Task: estimate the r2SCAN result for a (010) slab of marcasite-type osmium ditelluride (6.4 Å film).
Answer: mean distance to the nearest neighbour 2.577 Å, distance between the film's outermost nuclei 5.062 Å and shortest distance between two atoms 2.532 Å

Q: What does r2SCAN give for a (010) slab of ordered Cd0.8Hg0.2S0.6Se0.4 (R3m) (4.2 Å film)?
A: The mean distance to the nearest neighbour is 2.502 Å, the distance between the film's outermost nuclei is 2.736 Å and the shortest distance between two atoms is 2.456 Å.

Task: estimate the r2SCAN result for the (001) surface of RhPtPd4 (C2/m) (4.2 Å film).
Answer: mean distance to the nearest neighbour 2.658 Å, distance between the film's outermost nuclei 2.434 Å and shortest distance between two atoms 2.615 Å

Task: estimate the r2SCAN result for a (100) slab of Hf4CN (I4_1md) (3.8 Å film).
Answer: mean distance to the nearest neighbour 2.185 Å, distance between the film's outermost nuclei 2.877 Å and shortest distance between two atoms 2.143 Å

Q: What does HSE06 give for the (100) surface of CdHg2S3 (I-4m2) (8.3 Å film)?
A: The mean distance to the nearest neighbour is 2.484 Å, the distance between the film's outermost nuclei is 6.695 Å and the shortest distance between two atoms is 2.472 Å.

Task: estimate the PBEsol result for a (100) slab of WRhNi6 (I4/mmm) (3.6 Å film).
Answer: mean distance to the nearest neighbour 2.353 Å, distance between the film's outermost nuclei 2.446 Å and shortest distance between two atoms 2.320 Å

Task: estimate the r2SCAN result for a (110) slab of Mg3Y2 (P4/mmm) (7.9 Å film).
Answer: mean distance to the nearest neighbour 3.205 Å, distance between the film's outermost nuclei 5.379 Å and shortest distance between two atoms 3.110 Å

Q: What does PBEsol give for a (0001) slab of Rh4Ni (R-3m) (10.7 Å film)?
A: The mean distance to the nearest neighbour is 2.586 Å, the distance between the film's outermost nuclei is 8.379 Å and the shortest distance between two atoms is 2.549 Å.

Q: What does PBEsol give for a thin (100)-oriented layer of Ta4Mo (about 11 Å thick ({210} on the underlying cubic axes), with Ni for the outermost Ta)?
A: The mean distance to the nearest neighbour is 2.659 Å, the height between the outermost atoms is 9.251 Å and the distance from a replaced site to the nearest atom of the rest of the film is 2.527 Å.

Q: What does r2SCAN give for a (100) slab of Ti5AlSn2 (I4/mcm) (10.5 Å film)?
A: The mean distance to the nearest neighbour is 2.688 Å, the distance between the film's outermost nuclei is 9.080 Å and the shortest distance between two atoms is 2.590 Å.

Q: What does HSE06 give for a (100) slab of eta-uranium trioxide (5.2 Å film)?
A: The mean distance to the nearest neighbour is 1.870 Å, the distance between the film's outermost nuclei is 5.604 Å and the shortest distance between two atoms is 1.745 Å.

Q: What does r2SCAN give for the (100) surface of Ta2AuAl (I4/mmm) (9.7 Å film)?
A: The mean distance to the nearest neighbour is 2.725 Å, the distance between the film's outermost nuclei is 7.705 Å and the shortest distance between two atoms is 2.698 Å.

Task: estimate the r2SCAN result for the (001) surface of Hf8Al (I4/mmm) (8.5 Å film).
Answer: mean distance to the nearest neighbour 2.961 Å, distance between the film's outermost nuclei 6.388 Å and shortest distance between two atoms 2.918 Å

Q: What does PBEsol give for a (11-20) slab of MnFe2Ni (P-6m2) (6.1 Å film) (remark: doubtful)?
A: The mean distance to the nearest neighbour is 2.364 Å, the distance between the film's outermost nuclei is 4.904 Å and the shortest distance between two atoms is 2.333 Å.

Task: estimate the r2SCAN result for a (110) slab of Ta3W5 (P4/mmm) (4.5 Å film).
Answer: mean distance to the nearest neighbour 2.602 Å, distance between the film's outermost nuclei 2.163 Å and shortest distance between two atoms 2.534 Å

Q: What does HSE06 give for the (100) surface of CaGa2SiN4 (I-42m) (12.3 Å film)?
A: The mean distance to the nearest neighbour is 1.862 Å, the distance between the film's outermost nuclei is 11.65 Å and the shortest distance between two atoms is 1.716 Å.